Task: estimate the r2SCAN+rVV10 result for BaSiN₂ (010) on MgTiO₃ (01-12).
Answer: work of interfacial separation 0.649 J/m2, shortest interatomic distance across the interface 2.22 angstrom and dipole-induced potential shift at the interface -1.90 eV

Q: What does r2SCAN+rVV10 give for Im-3m Na(100) on Pm-3m NbO(100)?
A: The work of interfacial separation is 1.27 J/m2, the shortest interatomic distance across the interface is 2.46 angstrom and the work function difference (Na minus NbO) is -0.385 eV.

Q: What does r2SCAN+rVV10 give for MnPt (110) on CdTe (110) (remark: this method failed a lab check: work of separation)?
A: The work of interfacial separation is 1.50 J/m2.

Q: What does r2SCAN+rVV10 give for ScB₂ (0001) on Al (111)?
A: The work of interfacial separation is 3.60 J/m2, the shortest interatomic distance across the interface is 2.12 angstrom and the work function difference (ScB₂ minus Al) is 1.52 eV.